DFT (PBEsol) run on CaB6 (Pm-3m) finished: formation enthalpy = -0.39 eV atom⁻¹ [expt.: formation enthalpy = -28.6 kcal/mol (298 K)]
DFT (PBE) run on BiInSe3, 2D form, -0.8% biaxial strain in its plane (remark: without LO-TO splitting) finished: maximum zone-center phonon frequency (no LO-TO splitting) = 192 cm⁻¹
hybrid DFT (HSE06) run on Mg2AsI (R3m), on the lattice of Mg2AsBr finished: theoretical E_g = 1.76 eV
LAK run on TaN (P63mc) finished: electronic density of states near the Fermi level (within about 0.2 eV) = 0.175 states/eV per atom
DFT-LDA run on ordered Ga0.5Al0.5 (Pm-3m) (remark: doubtful: it includes the strain energy of another functional's geometry) finished: formation enthalpy = 0.08 eV atom⁻¹
DFT (PBE) run on Ga3AlN3Sb (P3m1) finished: formation enthalpy = -0.26 eV atom⁻¹
PET-OMat-S (machine-learned potential) run on Ru2PtNi (P3m1) finished: c44 = 69.92 GPa, Poisson's ratio ν_H in the Hill approximation = 0.327, polycrystalline P-wave velocity = 5.226 km/s, shear sound speed (polycrystalline) = 2.650 km/s, elastic Debye temperature θ_D = 370.1 K
PET-OMat-S (machine-learned potential) run on NbV3C4 (Pm-3m) finished: lowest zone-centre optic mode frequency (negative when imaginary) = 200.1 cm⁻¹
PBE+D3(BJ) run on Mg2AsCl (P3m1), -1.2% biaxial strain in the (0001) plane finished: lowest zone-centre optic mode frequency (negative when imaginary) = 86.49 cm⁻¹
DFT (PBE) run on α-MgH2, at 16 GPa finished: cell parameter a = 4.129 Å, unit-cell parameter c = 2.891 Å, ρ = 1.774 g/cm3, average nearest-neighbor distance = 1.785 Å, shortest Mg–X distance (X in the first shell) = 1.785 Å, maximum distance from Mg to its first-shell neighbors = 1.838 Å [expt.: MgH2 (P42/mnm) at ambient pressure: density = 1.45 g/cm³; MgH2 (β, rutile type, P42/mnm) at ambient pressure: a = 4.52, c = 3.025 Å]
DFT-LDA run on MgZnO2 (P3m1), P3m1 order with 25% unlike pairs finished: total energy with respect to the P3m1 configuration with 38% unlike-atom pairs = 2.743 meV atom⁻¹
CHGNet 0.3.0 (machine-learned potential) run on InGa2As3 (I-4m2), -1.6% biaxial strain in the (001) plane (remark: without LO-TO splitting) finished: maximum zone-center phonon frequency (no LO-TO splitting) = 159 cm⁻¹
DFT (PBE) run on WS2, 2D form, +4.5% uniaxial strain along a shortest lattice vector (remark: without LO-TO splitting) finished: maximum zone-center phonon frequency (no LO-TO splitting) = 418 cm⁻¹
DFT (PBEsol) run on TaVS5 (I4mm) finished: cell parameter a = 6.257 Å, unit-cell parameter c = 11.10 Å, ρ = 2.997 g/cm3, average nearest-neighbor distance = 2.214 Å, shortest Ta–X distance (X in the first shell) = 2.247 Å, maximum distance from Ta to its first-shell neighbors = 2.338 Å
DFT (r2SCAN) run on B19 TiPt (Pmma) finished: electronic density of states near the Fermi level (within about 0.2 eV) = 0.871 states/eV per atom, average band velocity magnitude at E_F = 3.701 10⁵ m/s
HSE06@PBE run on ZrMo2O8 (C2/c), +3% biaxial strain in the (010) plane finished: theoretical E_g = 4.58 eV